crystal; system; method; remark; estimated outward kinetic energy of the ejected SiF2O after a recoil of 18.75 eV [eV]
bare α-quartz SiO2(0001) surface, its dangling bonds closed by Si–O–Si bridges, with HF added (4.9 per nm²); recoil ejection of SiF2 from the surface, center-of-mass impulse on SiF2 along the outward normal, with its Si atom 1.34 Å below the highest atom and 2 Si-O bonds to the substrate, cell area 1.44 nm², T = 0 K; r2SCAN molecular dynamics; not checked against measurements; 0.84